Simulation summary

formula & space group & case & functional & remark & result \\
\hline
α-Al2O3 & - & Mg replacing Al paired with N replacing O, most stable geometry for each charge state & hybrid DFT (HSE06) & the supercell may bias an open shell's anisotropy; not checked against measurements & Fermi level above EV at which the stable charge state changes between 0 and -1, for a hydrostatic volume change of -1.5% 1.917 eV; Fermi level above EV at which the stable charge state changes between 0 and -1, for a hydrostatic volume change of +1.5% 1.928 eV; Fermi level above EV at which the stable charge state changes between 0 and -1, with -2% biaxial strain in the (001) plane 1.921 eV; Fermi level above EV at which the stable charge state changes between 0 and -1, with +2% biaxial strain in the (001) plane 1.743 eV; Fermi level above EV at which the stable charge state changes between 0 and -1, for the lowest-energy defect orientation at -1% strain under uniaxial stress along [100] 1.920 eV; Fermi level above EV at which the stable charge state changes between 0 and -1, for the lowest-energy defect orientation at +1% strain under uniaxial stress along [100] 1.893 eV \\
monoclinic HfO2 & P21/c & In on Hf's site next to Ta on Hf's site, in its lowest form at each charge & hybrid DFT (HSE06) & the supercell may bias an open shell's anisotropy; not checked against measurements & Fermi level above EV at which the stable charge state changes between 0 and -1, for a hydrostatic volume change of -1.5% 4.847 eV; Fermi level above EV at which the stable charge state changes between 0 and -1, for a hydrostatic volume change of +1.5% 4.736 eV; Fermi level above EV at which the stable charge state changes between 0 and -1, with -2% biaxial strain in the (001) plane 4.929 eV; Fermi level above EV at which the stable charge state changes between 0 and -1, with +2% biaxial strain in the (001) plane 4.676 eV; ε(0/-1) − E_VBM under [100] uniaxial stress at -1% strain 4.836 eV; ε(0/-1) − E_VBM under [100] uniaxial stress at +1% strain 4.726 eV \\
wurtzite AlN & P63mc & Ga replacing Al paired with S replacing N, most stable geometry for each charge state & hybrid DFT (HSE06) & not checked against measurements & Fermi level above EV at which the stable charge state changes between +1 and 0, for a hydrostatic volume change of -1.5% 5.219 eV; Fermi level above EV at which the stable charge state changes between +1 and 0, for a hydrostatic volume change of +1.5% 5.113 eV; Fermi level above EV at which the stable charge state changes between +1 and 0, with -2% biaxial strain in the (001) plane 5.348 eV; Fermi level above EV at which the stable charge state changes between +1 and 0, with +2% biaxial strain in the (001) plane 4.947 eV; Fermi level above EV at which the stable charge state changes between +1 and 0, for the lowest-energy defect orientation at -1% strain under uniaxial stress along [100] 5.206 eV; Fermi level above EV at which the stable charge state changes between +1 and 0, for the lowest-energy defect orientation at +1% strain under uniaxial stress along [100] 5.126 eV \\